| formula | space group | method | volume per atom [A^3/atom] |
|---|---|---|---|
| AlGaO₆Y₂ | R3, rhombohedral | MACE-MPA-0 (machine-learned potential) | 12.1 |